First-principles data

Cu(111) (clean surface), reaction Ru(EtCp)(dmpd) → C14H19Ru* + H* (by C-H scission; Ru(EtCp)(dmpd) = (2,4-dimethylpentadienyl)(ethylcyclopentadienyl)ruthenium), 0.88 nm² of surface per supercell by r²SCAN+rVV10 (remark: not checked against measurements) -> energy of the adsorbed products relative to the separated reactants -1.04 eV